- (101) surface of α-cristobalite SiO2 with 4.9 Q³ silanols per nm², reaction O-Ge(OEt)3* + H2O → O-Ge(OH)(OEt)2* + EtOH (co-reactant's ligand exchange; following O-H* + Ge(OEt)4 → O-Ge(OEt)3* + EtOH; the grafted Ge is bonded to one O of the surface), 1.63 nm² cell: transition-state theory on rev-vdW-DF2//r2SCAN+rVV10 (remark: r2SCAN+rVV10 missed its lab check on barriers; a higher saddle may lie on the way; the products lie above the transition state) base-10 logarithm of the forward reaction rate (s⁻¹ per vacant site) for the gaseous reactant at 1 Torr and 100 °C -0.8, base-10 logarithm of the forward reaction rate (s⁻¹ per vacant site) for the gaseous reactant at 1 Torr and 200 °C -0.5, base-10 logarithm of the forward reaction rate (s⁻¹ per vacant site) for the gaseous reactant at 1 Torr and 300 °C -0.3, base-10 logarithm of the forward reaction rate (s⁻¹ per vacant site) for the gaseous reactant at 1 Torr and 400 °C -0.2, log10 k for the surface reaction of the adsorbed reactant (k in s⁻¹, 100 °C) 1.6, log10 k for the surface reaction of the adsorbed reactant (k in s⁻¹, 200 °C) 3.7
- hydrogen-terminated germanium (110) with one Ge-H bond per top-layer atom, etch step (*Ge)(*GeH)2GeH + HCl(g) → (*GeH)2GeHCl + *GeH (HCl breaking the Ge-Ge back bond), 1.36 nm² cell: transition-state theory on rev-vdW-DF2//r2SCAN+rVV10 (remark: r2SCAN+rVV10 missed its lab check on barriers) base-10 logarithm of the reaction rate in s⁻¹ per unoccupied site, starting from the gaseous reactant at 1 Torr and 25 °C -24.0, base-10 logarithm of the reaction rate in s⁻¹ per unoccupied site, starting from the gaseous reactant at 1 Torr and 250 °C -12.2, base-10 logarithm of the reaction rate in s⁻¹ per unoccupied site, starting from the gaseous reactant at 1 Torr and 600 °C -5.9, log₁₀ of the surface reaction rate constant k (s⁻¹) from the adsorbed state at 25 °C -17.3
- β-Si3N4(0001) with 6.0 NH2 and 6.0 NH per nm², reaction N-H* + AlHMe2 → N-AlMe2* + H2 (first ligand exchange), 1.50 nm² cell: transition-state theory on HSE06-D3(BJ)//r2SCAN+rVV10 with a CCSD(T) cluster correction (remark: r2SCAN+rVV10 missed its lab check on barriers) base-10 logarithm of the forward reaction rate (s⁻¹ per vacant site) for the gaseous reactant at 1 Torr and 400 °C 1.9, log10 k for the surface reaction of the adsorbed reactant (k in s⁻¹, 100 °C) -3.9, log10 k for the surface reaction of the adsorbed reactant (k in s⁻¹, 200 °C) -0.4, log10 k for the surface reaction of the adsorbed reactant (k in s⁻¹, 300 °C) 1.9, log10 k for the surface reaction of the adsorbed reactant (k in s⁻¹, 400 °C) 3.6
- H/Si(100)-(2×1) with H-Si-Si-H dimers, etch step H2O2(g) → H2O (near the surface, with no covalent bond to it) + O (on the site's neighbour Si and a further Si), with the surface's Si-Si parted (the first reaction of H2O2 near the Si-Si back bond of (*Si)2(*SiH)SiH; biaxially strained by +2%), 1.23 nm² cell: transition-state theory on RPBE//r2SCAN+rVV10 (remark: r2SCAN+rVV10 missed its lab check on barriers; another bond may react more easily) base-10 logarithm of the reaction rate in s⁻¹ per unoccupied site, starting from the gaseous reactant at 1 Torr and 25 °C -12.9, base-10 logarithm of the reaction rate in s⁻¹ per unoccupied site, starting from the gaseous reactant at 1 Torr and 250 °C -6.4, base-10 logarithm of the reaction rate in s⁻¹ per unoccupied site, starting from the gaseous reactant at 1 Torr and 600 °C -2.7
- H-covered InN(0001) surface with (2×2) periodicity and N adatoms, reaction GeH4(g) + H* → GeH3* + H2(g) (exchange with a surface group; the molecule's H atom bonds to the surface group's H atom, and the rest of the molecule stays on the surface) at a surface N adatom, 1.30 nm² cell: transition-state theory on RPBE//r2SCAN+rVV10 (remark: not checked against measurements) log₁₀ of the rate of crossing the barrier from the gas, per free site, in s⁻¹, at p = 1 Torr and T = 400 °C -10.1, log₁₀ of the rate of crossing the barrier from the gas, per free site, in s⁻¹, at p = 1 Torr and T = 550 °C -7.7, log₁₀ of the rate of crossing the barrier from the gas, per free site, in s⁻¹, at p = 1 Torr and T = 700 °C -6.0
- clean Si0.5Ge0.5(001)-2×1, strained to the lattice of Si (−2.0%), reaction Si2H6(g) → Si2H5* + H* (dissociative adsorption; Si2H5 goes to the Ge atom and H to the Si atom) at the two atoms of one dimer (bare Si and bare Ge), 2.36 nm² cell: transition-state theory on RPBE//r2SCAN+rVV10 (remark: r2SCAN+rVV10 missed its lab check on barriers; one random arrangement of the alloy) log₁₀ of the rate of crossing the barrier from the gas, per free site, in s⁻¹, at p = 1 Torr and T = 400 °C -1.8, log₁₀ of the rate of crossing the barrier from the gas, per free site, in s⁻¹, at p = 1 Torr and T = 600 °C -0.9, log₁₀ of the rate of crossing the barrier from the gas, per free site, in s⁻¹, at p = 1 Torr and T = 800 °C -0.3, log₁₀ of the rate of crossing the barrier from the gas, per free site, in s⁻¹, at p = 1 Torr and T = 1000 °C 0.1